Calculated properties

The reaction [C5H7O2]* + Ru(chd)(CO)3 → [C5H7O2]Ru(chd)(CO)2* + CO (Ru(chd)(CO)3 = tricarbonyl(1,3-cyclohexadiene)ruthenium) at a full inhibitor layer of acetylacetone (enol) (bound by Hacac + NH2* → C5H7O2* + NH3; 3.4 per nm²) on amorphous Si3N4 with 4.3 NH2 and 4.3 NH per nm² (1.16 nm² cell, gas at 10 Pa) was studied in transition-state theory on HSE06-D3(BJ)//r2SCAN+rVV10 (remark: not checked against measurements; its edge-sharing tetrahedra may be unusually reactive; one patch of a glass that a learned potential made; the slab has a lower form; with estimated vibrations), where its E$_a$,des of the gaseous product at 250 °C (Arrhenius) equals 0.16 eV and its log10 k in s⁻¹ for the product desorption step at 250 °C equals 12.4.
The reaction O-H* + Hf(NEtMe)4 → O-Hf(NEtMe)3* + HNEtMe (Hf(NEtMe)4 = tetrakis(ethylmethylamido)hafnium) at a full inhibitor layer of (dimethylamino)trimethylsilane (bound by SiMe3(NMe2) + H* → SiC3H9* + C2H7N; 2.5 per nm²) on amorphous HfO2 with 6.7 OH per nm² (1.19 nm² cell, gas at 10 Pa) was studied in transition-state theory on rev-vdW-DF2//r2SCAN+rVV10 (remark: not checked against measurements; a surface atom is drawn up, over an unknown barrier; one patch of a glass that a learned potential made; other bonds change too; with estimated vibrations), where its E$_a$,des of the gaseous product at 250 °C (Arrhenius) equals 0.81 eV and its log10 k in s⁻¹ for the product desorption step at 250 °C equals 8.7.
The reaction O-H* + Ru(EtCp)(NC4H4) → O-Ru(EtCp)* + pyrrole (Ru(EtCp)(NC4H4) = (ethylcyclopentadienyl)(pyrrolyl)ruthenium) at a full inhibitor layer of (dimethylamino)trimethylsilane (bound by SiMe3(NMe2) + H* → SiC3H9* + C2H7N; 0.7 per nm²) on methylated amorphous SiO$_2$ as a model for SiOCH, with 2.8 Si–CH$_3$ nm⁻² and 1.4 OH nm⁻² (1.45 nm² slab cell, gas phase at 10 Pa) was studied in transition-state theory on optB88-vdW//r2SCAN+rVV10 (remark: not checked against measurements; one patch of a glass that a learned potential made; the slab may have a lower form; with estimated vibrations), where its E$_a$,des of the gaseous product at 250 °C (Arrhenius) equals 1.02 eV and its log10 k in s⁻¹ for the product desorption step at 250 °C equals 7.6.
The reaction Mo(C6H6)2 → Mo(C6H6)* + C6H6 on H/Si(100)-(2×1) at one H per dimer atom (1.18 nm² slab cell, gas phase at 10 Pa) was studied in transition-state theory on r2SCAN+rVV10 (remark: not checked against measurements; other bonds change too), where its E$_a$,des of the gaseous product at 250 °C (Arrhenius) equals 0.27 eV, its base-10 logarithm of the Arrhenius A factor for release of the gaseous product from the surface, in s⁻¹, at 250 °C equals 15.1 and its log10 k in s⁻¹ for the product desorption step at 250 °C equals 12.5.
The reaction O-H* + Ru(acac)2(CO)2 → O-Ru(acac)(CO)2* + Hacac (Ru(acac)2(CO)2 = bis(acetylacetonato)dicarbonylruthenium) on amorphous WO$_3$ slab with a surface OH density of 4.1 per nm², modeling the native oxide on tungsten (1.46 nm² slab cell, gas phase at 10 Pa) was studied in transition-state theory on HSE06-D3(BJ)//r2SCAN+rVV10 (remark: not checked against measurements; one patch of a glass that a learned potential made), where its E$_a$,des of the gaseous product at 250 °C (Arrhenius) equals 0.82 eV and its log10 k in s⁻¹ for the product desorption step at 250 °C equals 10.7.
Within transition-state theory on HSE06-D3(BJ)//r2SCAN+rVV10, the reaction [C5H13O2Si]* + Ru(tmm)(CO)3 → [C5H13O2Si]Ru(tmm)(CO)2* + CO (Ru(tmm)(CO)3 = tricarbonyl(trimethylenemethane)ruthenium) at a full inhibitor layer of trimethoxy(propyl)silane (bound by Si(nPr)(OMe)3 + H* → SiC5H13O2* + CH4O; 2.0 per nm²) on amorphous TiO2 with 4.1 OH per nm² (1.46 nm² cell, gas at 10 Pa) (remark: not checked against measurements; one patch of a glass that a learned potential made; with estimated vibrations) is found to have an E$_a$,des of the gaseous product at 250 °C (Arrhenius) of 0.19 eV and a log10 k in s⁻¹ for the product desorption step at 250 °C of 12.5.
Within transition-state theory on optB88-vdW//r2SCAN+rVV10, the reaction [C4H10O3P]H* + Hf(NEtMe)4 → [C4H10O3P]Hf(NEtMe)3* + HNEtMe (Hf(NEtMe)4 = tetrakis(ethylmethylamido)hafnium) at a full inhibitor layer of butylphosphonic acid (bound by BuPO3H2 → PC4H10O3* + ½ H2; 5.7 per nm²), less one molecule per cell, on Ru(0001) (clean surface) (1.57 nm² slab cell, gas phase at 10 Pa) (remark: not checked against measurements; a chelated product may be lower; a product has no bond to the surface, and might desorb; the reference layer relaxed to a lower form; the separated products may be too high; with estimated vibrations) is found to have an E$_a$,des of the gaseous product at 250 °C (Arrhenius) of 1.08 eV and a log10 k in s⁻¹ for the product desorption step at 250 °C of 5.7.
Within transition-state theory on HSE06-D3(BJ)//r2SCAN+rVV10, the reaction O-H* + SiMe3(NMe2) → O-SiMe3* + HNMe2 (SiMe3(NMe2) = (dimethylamino)trimethylsilane) on hydroxylated m-ZrO$_2$(-111) with 4.5 bridging OH/nm² (1.33 nm² slab cell, gas phase at 10 Pa) (remark: not checked against measurements) is found to have an E$_a$,des of the gaseous product at 250 °C (Arrhenius) of 0.41 eV and a log10 k in s⁻¹ for the product desorption step at 250 °C of 12.0.
Within transition-state theory on rev-vdW-DF2//r2SCAN+rVV10, the reaction C6H6N* + H2 → aniline + H* at a full inhibitor layer of aniline (bound by aniline → C6H6N* + ½ H2; 2.6 per nm²) on Mo(110) (clean surface) (1.54 nm² slab cell, gas phase at 10 Pa) (remark: r2SCAN+rVV10 missed its lab check on layers' densities and losses) is found to have an E$_a$,des of the gaseous product at 250 °C (Arrhenius) of 2.31 eV and a log10 k in s⁻¹ for the product desorption step at 250 °C of -2.6.
The reaction O-H* + Hf(MeCp)2Me(OMe) → O-Hf(MeCp)2(OMe)* + CH4 (Hf(MeCp)2Me(OMe) = methoxo(methyl)bis(methylcyclopentadienyl)hafnium) on amorphous Ta$_2$O$_5$ film surface with an areal OH density of 4.7/nm² (1.27 nm² slab cell, gas phase at 10 Pa) was studied in transition-state theory on rev-vdW-DF2//r2SCAN+rVV10 (remark: not checked against measurements; one patch of a glass that a learned potential made; the slab has a lower form), where its E$_a$,des of the gaseous product at 250 °C (Arrhenius) equals 0.09 eV and its log10 k in s⁻¹ for the product desorption step at 250 °C equals 12.5.
Within transition-state theory on rev-vdW-DF2//r2SCAN+rVV10, the reaction OH* + ethanedithiol → C2H5S2* + H2O (ethanedithiol = 1,2-ethanedithiol) on amorphous Al$_2$O$_3$ film surface with an areal OH density of 7.2/nm² (1.11 nm² slab cell, gas phase at 10 Pa) (remark: not checked against measurements; one patch of a glass that a learned potential made; the slab has a lower form) is found to have an E$_a$,des of the gaseous product at 250 °C (Arrhenius) of 0.43 eV and a log10 k in s⁻¹ for the product desorption step at 250 °C of 12.8.
Within transition-state theory on HSE06-D3(BJ)//r2SCAN+rVV10, the reaction Ru(EtCp)2 → C14H17Ru* + H* (by C-H scission, and then H2O leaves to the gas; Ru(EtCp)2 = bis(ethylcyclopentadienyl)ruthenium) at a full inhibitor layer of aniline (bound by aniline + OH* → C6H6N* + H2O; 3.6 per nm²), less one molecule per cell, on wurtzite-structure (B4) CoO(0001) with 5.7 bridging OH per nm², standing in for the native oxide of cobalt (1.40 nm² slab cell, gas phase at 10 Pa) (remark: not checked against measurements; other bonds change too; the reference layer relaxed to a lower form; with estimated vibrations) is found to have an E$_a$,des of the gaseous product at 250 °C (Arrhenius) of 1.24 eV and a log10 k in s⁻¹ for the product desorption step at 250 °C of 5.2.
The reaction OH* + H2 → H* + H2O on amorphous MoO$_3$ surface bearing 4.1 OH groups per square nanometer, a model of the native oxide on Mo metal (1.46 nm² slab cell, gas phase at 10 Pa) was studied in transition-state theory on HSE06-D3(BJ)//r2SCAN+rVV10 (remark: not checked against measurements; one patch of a glass that a learned potential made; other bonds change too), where its E$_a$,des of the gaseous product at 250 °C (Arrhenius) equals 0.84 eV and its log10 k in s⁻¹ for the product desorption step at 250 °C equals 8.8.